Calculations on a C atom (in C14H20HfO; bonded to 2 C and Hf, and to Mo of the surface) of reacted Hf(MeCp)2Me(OMe) (rearranged) on bare Mo(110) surface (coverage 0.65 per nm²) with r²SCAN ΔSCF on r²SCAN+rVV10 geometries (remark: not checked against measurements; other products may be lower) yield a core-level C 1s binding-energy shift (relative to C bonded to H, 2 C and Hf in gaseous Hf(MeCp)2Me(OMe), a mean over 4 such atoms, after adding the adsorbate-free surface's work function) of -1.93 eV, an initial-state part of the C 1s shift (relative to C bonded to H, 2 C and Hf in gaseous Hf(MeCp)2Me(OMe), a mean over 4 such atoms, after adding the adsorbate-free surface's work function) of 1.00 eV and a final-state (screening) part of the C 1s shift (relative to C bonded to H, 2 C and Hf in gaseous Hf(MeCp)2Me(OMe), a mean over 4 such atoms, after adding the adsorbate-free surface's work function) of -2.93 eV.